formula	space group	method	remark	E_f [eV atom⁻¹]	measured
Ag3Rh3Ni6Al4	Cm	DFT-LDA	doubtful: it includes the strain energy of another functional's geometry	-0.27	-
MgTiPd2	Cmmm	PET-MAD-S 1.6 (machine-learned potential)	-	-0.62	-
InGaS3	P6_3/mmc	DFT (PBEsol)	-	-0.52	-
Ti2TaCu3	Cmmm	r2SCAN meta-GGA	-	0.03	-
Ni6CuAgAl4	I4/mmm	DFT (PBEsol)	-	-0.42	-
Fe2P	I4/mcm	SCAN+rVV10	-	-0.19	Fe2P (P-62m): formation enthalpy = -39 kcal/mol (298 K)
Y2Pt3PdAl2	P3m1	MACE-MPA-0 (machine-learned potential)	-	-1.14	-
Cu2ZnGeTe4	I-42m	PET-OMAD-S (machine-learned potential)	-	-0.13	-
Sr2GeS4	P2_1/m	DFT-LDA	doubtful: it includes the strain energy of another functional's geometry	-1.53	-
SnSiCo6Ge4	P6/mmm	MACE-MPA-0 (machine-learned potential)	-	-0.23	-
In2Al4P3Bi3	P3m1	HSE06 hybrid DFT	doubtful: it includes the strain energy of another functional's geometry	-0.20	-
Ca2Cu3Ga	R-3m	BEEF-vdW	-	-0.22	-
YAsSb	P4/nmm	r2SCAN meta-GGA	-	-0.90	-
C12H8N2Se4	P-1	HSE06+D3(BJ)	-	0.17	-
LaNiAl	C2/m	SevenNet-l3i5 (machine-learned potential)	-	-0.55	-
MgSnBr6	P312	HSE06 hybrid DFT	-	-1.00	-
GaVO4	Pnc2	r2SCAN meta-GGA	-	-2.32	-
Sn3TeSe5	R3	rev-vdW-DF2	-	-0.29	-
HgSbTe2	Amm2	r2SCAN+rVV10	doubtful: it includes the strain energy of another functional's geometry	-0.03	-
Pt2AgCu3	P4/mmm	r2SCAN+rVV10	-	-0.09	-
Y2ZrC3	P-3m1	mBEEF	-	-0.38	-
Fr2TiH6	P-3m1	DFT (PBEsol)	-	0.00	-
Nb3C	Cmcm	r2SCAN meta-GGA	-	-0.19	-
Nb2MoSiGe5	C2	LAK	doubtful: it includes the strain energy of another functional's geometry	-0.17	-